First-principles data

| Crystal | Symmetry | Case | Theory | Result |
|---|---|---|---|---|
| Sc2TaBiN4 | P-6m2 | - | PET-MAD-S 1.6 (machine-learned potential) | lowest optical phonon at the zone centre (negative if imaginary) -31.83 cm⁻¹ |
| BiMn₂O₆Sb | R3 | - | PET-OMat-S (machine-learned potential) | lowest optical phonon at the zone centre (negative if imaginary) 79.61 cm⁻¹ |
| Au₂In | I4/mmm | - | r²SCAN | lowest optical phonon at the zone centre (negative if imaginary) 73.01 cm⁻¹ |
| nitratine (nitrate of soda) | R3̄c | - | PET-MAD-S 1.6 (machine-learned potential) | lowest optical phonon at the zone centre (negative if imaginary) 78.12 cm⁻¹ |
| Mn₅S₄Se | R3m | - | MACE-MPA-0 (machine-learned potential) | lowest optical phonon at the zone centre (negative if imaginary) 25.87 cm⁻¹ |
| PbSe₂Zn | - | two-dimensional crystal | LDA | lowest optical phonon at the zone centre (negative if imaginary) 24.01 cm⁻¹ |
| SnGeO4 | Cmmm | +1% biaxial strain in the (001) plane | PET-OMat-S (machine-learned potential) | lowest optical phonon at the zone centre (negative if imaginary) 79.66 cm⁻¹ |
| AlGaSe₃ | R3c | - | MACE-MPA-0 (machine-learned potential) | lowest optical phonon at the zone centre (negative if imaginary) 58.75 cm⁻¹ |
| In2AuSb3 | Imm2 | - | PET-OMat-S (machine-learned potential) | lowest optical phonon at the zone centre (negative if imaginary) 30.49 cm⁻¹ |
| Hf₄LiNaO₁₂Sc₂ | Pm | - | MACE-MPA-0 (machine-learned potential) | lowest optical phonon at the zone centre (negative if imaginary) 66.04 cm⁻¹ |
| Co₃Fe₄Pt | Cmmm | - | MACE-MPA-0 (machine-learned potential) | lowest optical phonon at the zone centre (negative if imaginary) 100.0 cm⁻¹ |
| MgO₂Zn | Cmmm | ε_biax = +1.6% in the (001) plane | r²SCAN | lowest optical phonon at the zone centre (negative if imaginary) 77.46 cm⁻¹ |
| BiCa₂Cl | P3m1 | using the Ca₂SbCl cell parameters | GGA-PBEsol | lowest optical phonon at the zone centre (negative if imaginary) 76.47 cm⁻¹ |
| NiSi | Pmmn | +2.4% uniaxial strain along [010] | r²SCAN | lowest optical phonon at the zone centre (negative if imaginary) 178.9 cm⁻¹ |
| Ga3AlS6 | R3 | - | GGA-PBEsol | lowest optical phonon at the zone centre (negative if imaginary) 81.89 cm⁻¹ |
| MoSiC2 | P63mc | - | GGA-PBEsol | lowest optical phonon at the zone centre (negative if imaginary) 76.08 cm⁻¹ |
| AlO₆Sr₂V | P4/mmm | - | PET-OMat-S (machine-learned potential) | lowest optical phonon at the zone centre (negative if imaginary) -264.0 cm⁻¹ |
| CrF2 | P21/c | - | LDA | lowest optical phonon at the zone centre (negative if imaginary) 59.83 cm⁻¹ |
| Cs2AgYCl6 | Fm-3m | on the lattice of Cs2NaYCl6 | GGA-PBEsol | lowest optical phonon at the zone centre (negative if imaginary) 13.04 cm⁻¹; mean electronic relative permittivity 3.259; long-wavelength refractive index (mean over directions) 1.805; birefringence (extraordinary less ordinary index) 0.000 |
| BrNi₂Sb | P4̄m2 | - | PET-OMat-S (machine-learned potential) | lowest optical phonon at the zone centre (negative if imaginary) 72.55 cm⁻¹ |
| CHf₆O | P312 | - | MACE-MPA-0 (machine-learned potential) | lowest optical phonon at the zone centre (negative if imaginary) 59.90 cm⁻¹ |
| CdHgSSe | R3m | - | Stillinger-Weber (force field) | lowest optical phonon at the zone centre (negative if imaginary) 64.78 cm⁻¹ |
| HfMoN₂ | P3̄m1 | - | PET-OMat-S (machine-learned potential) | lowest optical phonon at the zone centre (negative if imaginary) 135.0 cm⁻¹ |
| AlN₅Sc₃Y | R3m | - | PET-MAD-S 1.6 (machine-learned potential) | lowest optical phonon at the zone centre (negative if imaginary) 111.0 cm⁻¹ |